DFT results

At the RPBE on rescaled r²SCAN geometries level, cleavage fracture on a (100) plane decorated with C_N substitutional defects in cubic TiN (space group Fm-3m) (2.79 C per nm² or 1 per 4 primitive cells of the plane, neutral cell, cut between atomic planes 2.12 Å apart, with Ti and N outermost on both sides) (remark: not checked against measurements) shows an E_seg per C atom (bulk → relaxed cleavage surface, negative values weaken cohesion) of 0.24 eV, a relative change in relaxed cleavage energy compared with the pristine crystal of 5.2 % and a Griffith work of fracture after relaxation (both fracture surfaces together) of 2.15 J m⁻².